DFT results

Within LAK on r2SCAN geometries, an O atom (bonded to 1 In, 1 Ga and 1 Zn; 2.85 Å from the defect) at interstitial H (charge -1; as H on metal; nearest metals Zn at 1.8 Å, In at 2.0 Å, Zn at 2.1 Å, Ga at 3.1 Å and Ga at 3.4 Å) in a-InGaZnO₄ obtained at a quenching rate of 3 K ps⁻¹ (remark: such values missed their lab check; a learned potential made the glass; usually not the lowest form at this charge; includes a lasting rearrangement of the glass) is found to have a C_Q (e²qQ/h) of ¹⁷O of -3.80 MHz.